DFT results

Compound	System	Functional	Remark	Result
rutile SnO<sub>2</sub>	Mn<sub>Sn</sub> center, μ<sub>tot</sub>(q = +1) = 4 μB, μ<sub>tot</sub>(q = 0) = 3 μB	HSE06 + one-dimensional multiphonon theory	the carrier changes its orbital on the way; from an extrapolated curve; such values missed their lab check badly, and real capture can be far faster	hole capture cross section by direct multiphonon emission at 300 K for the defect in charge state 0 1.2e-15 cm²; hole capture cross section by direct multiphonon emission at 150 K for the defect in charge state 0 2.5e-16 cm²; hole capture cross section by direct multiphonon emission at 450 K for the defect in charge state 0 2.5e-15 cm²; hole capture coefficient C<sub>p</sub> at 300 K by direct multiphonon capture, initial charge state 0 1.2e-08 cm³/s; apparent activation energy E<sub>σ</sub> for hole capture at charge 0, from the cross-section near 300 K 0.06 eV
monoclinic ZrO<sub>2</sub>	C<sub>O</sub> center, O sublattice position coordinated by 3 Zr atoms, mean separation 2.09 Å, total spin magnetization 2 μB (charge state +2), 1 μB (charge state +1), metastable state of the +1 defect	HISS + one-dimensional multiphonon theory with HSE06 coupling	one charge is never the lowest (negative U); the spin is unsure; from an extrapolated curve; other routes probably dominate; such values missed their lab check badly, and real capture can be far faster	electron capture cross section by direct multiphonon emission at 300 K for the defect in charge state +2 1.4e-18 cm²